DFT results

crystal  space group  theory  DOS within ~0.4 eV of EF [states/eV per atom]
HfNbCN  P3m1  LDA  0.342